[optB88-vdW] hcp metallic rhodium, (10-11) facet, thickness t = 10.4 Å (remark: doubtful: it includes the strain energy of another functional's geometry): surface energy = 2.37 J/m²
[LDA] half-Heusler SnCuMg, (110) facet, thickness t = 11.0 Å (remark: doubtful): density of states within about 0.2 eV of the Fermi level = 0.326 states/eV per atom
[r2SCAN] orthorhombic NiCa2H4 [Cmmm, No. 65], Li_Ca, site fraction 1/8 (remark: doubtful: it includes the strain energy of another functional's geometry): substitution energy = 0.79 eV
[RPBE] cubic SnFe3 [Fm-3m, No. 225], (110) facet, thickness t = 6.3 Å: net moment = 1.84 μB per atom